compound, case, method, remark, result
Cu substituting for Sc at the Σ5 (310)[001] symmetric tilt grain boundary in L1_2-Al3Sc, 1 solute atom per 1.06 nm², r²SCAN, not checked against measurements, "Rice-Wang change in work of separation per solute atom, solute left in its as-cleaved position (negative if embrittling) -0.08 eV; change in the Griffith work of interfacial separation due to the solute (solute left at the site where cleavage finds it) -0.01 J/m^2; free-surface segregation energy ΔE_seg^FS in Al3Sc, relative to the solute on a substitutional bulk site, with the solute where cleavage leaves it (negative = segregation favored) -1.09 eV"
polar orthorhombic (Pca21) HfO2 with Sm on 18.8% of the cation sites and compensating vacancies on 4.69% of the O sites, "stress-free, one quasi-random Hf26Sm6O61 cell", LDA, not checked against measurements; the polar phase is strongly distorted, "B_VRH 223 GPa; isotropic aggregate shear modulus, (G_V + G_R)/2 93 GPa"
"wurtzite Al0.75Sc0.25N doped with Si (6.25% of cation sites), charge-compensated by cation vacancies (2.08% of cation sites)", "(0001) growth plane, 0% biaxial strain, disorder represented by a single quasi-random Al32Sc12Si3N48 supercell", r²SCAN, not checked against measurements, "longitudinal bulk acoustic wave velocity along the c axis, open circuit 9.26 km s⁻¹"
gallium(III) phosphide, "titanium dopant on a gallium site, charge state +1, free-carrier scattering neglected, defect concentration 1 × 10²⁰ cm⁻³", PBEsol (partly with r²SCAN force constants) + T-matrix and Boltzmann transport, "the same calculation in r2SCAN missed its lab check on dopants that give free carriers; the defect's scattering is probably a little low; from a small supercell, whose images affect the defect strongly", mean defect-induced phonon scattering rate at 0.5 THz 0.035 ns⁻¹; mean defect-induced phonon scattering rate at 1 THz 0.68 ns⁻¹; mean defect-induced phonon scattering rate at 1.5 THz 4.8 ns⁻¹; mean defect-induced phonon scattering rate at 2 THz 23 ns⁻¹; mean defect-induced phonon scattering rate at 3 THz 54 ns⁻¹
surface reaction MoO(OH)I2* + H* ⟶ MoOI2* + H2O* on the Mo(111) slab, -, optB88-vdW//rev-vdW-DF2, "the same calculation in rev-vdW-DF2 missed its lab check; the barrier may be far too high, as the path may not begin at the reactant's lowest pose; probably too high; only an estimate, as no saddle converged", activation energy E_a (reference: reactants adsorbed separately) 2.53 eV
an O vacancy near the interface of amorphous HfO2 on amorphous InGa3Zn2O8, "1.0 Å into the amorphous HfO2 from interface 1, total charge 0, reaction: the O vacancy + H2 → 2 H on its cations", RPBE, one path at one site in one model; the H2 is bound to the site; the reactants have a lower arrangement; not checked against measurements, E_a (forward) 0.05 eV; ΔE_rxn -1.27 eV
perovskite-phase LaGaO3, "space group Pnma, zero stress, pseudocubic axes with a ≤ b ≤ c", PBEsol on r²SCAN+rVV10 geometries, not checked against measurements, mean O Born charge Z* parallel to a -2.50 e; average Z*_bb(O) -2.58 e; average c-axis Born charge of oxygen -2.58 e
"amorphous mixed oxide of indium, gallium and zinc in the atomic proportions 3:2:1", "O atom (neighbours In at 2.05 Å (which has 5 O), In at 2.11 Å (4 O), In at 2.16 Å (5 O), Zn at 2.42 Å (4 O); 2.49 Å from the defect) at an O vacancy holding one H (charge 0; as H on metal; the missing O was bonded to 1 In, 1 Ga and 1 Zn; nearest metals Zn at 1.9 Å, Ga at 1.9 Å, In at 2.2 Å, Ga at 3.3 Å and Ga at 3.8 Å)", HSE06 on r²SCAN geometries, not checked against measurements; a learned potential made the glass; this form is never the stable one in HSE06, ¹⁷O isotropic hfcc -57.9 MHz; ¹⁷O HFC tensor principal value of least magnitude -44.7 MHz; ¹⁷O HFC tensor principal value of intermediate magnitude -44.8 MHz; largest-magnitude principal value of the ¹⁷O hyperfine tensor -84.1 MHz
Cu_5 on clean distorted-cubic TaN(100), "lowest-energy structure found, unreacted with the surface", PBEsol, "the same calculation in r2SCAN+rVV10 missed its lab check; a soft, vacancy-free slab, unlike the real crystal", binding energy per atom relative to isolated adatoms (positive = bound) 0.76 eV; dissociation energy for loss of one atom as an isolated adatom 0.86 eV; formation energy per metal atom (reference: bulk metal) 0.93 eV; energy released per atom on forming the adsorbed cluster from free gas-phase atoms (positive if exothermic) 3.15 eV; energy required to break up into separate 3- and 2-atom clusters on the surface 0.94 eV
Σ31 (7-32)[11-2] symmetric tilt grain boundary in bcc W, -, PBEsol + SOC + Landauer transport, the same calculation in r2SCAN missed its lab check, Sharvin-corrected specific resistance 1.58 fΩ m²; R̄ 55.6 %; Landauer conductance divided by cross-sectional area 0.3525 ×10¹⁵ S/m²
N dangling bond (backed by two Ga and one Al) near the interface of SiO2 on the polar faces of Al0.25Ga0.75N, "0.8 Å into the Al0.25Ga0.75N from interface 2, the N face, (000-1), of Al0.25Ga0.75N against SiO2, total charge 0, reaction: N• + H2 → N-H + H", r²SCAN, one path at one site in one model; the start is hardly a minimum; the reactants have a lower arrangement; not checked against measurements, relative energy of the initial state (zero: separated neutral dangling bond and H2 gas molecule) 0.55 eV
gaseous SnH3I, name: trihydridoiodotin, ωB97M-V without VV10//ωB97X-D3(BJ), not checked against measurements, mean static electronic polarisability 11.4 Å³